Calculated properties

| formula | system | theory | remark | oxygen-17 quadrupolar coupling C_Q [MHz] | electric field gradient asymmetry parameter |
|---|---|---|---|---|---|
| amorphous-phase InGaZnO4 | O atom (bonded to 1 In and 2 Ga; 2.73 Å from the defect) at an O vacancy holding one H (charge -1; as H on metal; the missing O was bonded to 1 In, 2 Ga and 1 Zn; nearest metals Zn at 1.8 Å, Ga at 2.2 Å, Ga at 2.4 Å, In at 2.5 Å and Ga at 2.9 Å) | r²SCAN | such values missed their lab check; a learned potential made the glass; it may ionize in a larger cell; metals trap two of the electrons, and in HSE06 such forms are almost never as stable as charge +1; includes a lasting rearrangement of the glass | 5.06 | 0.23 |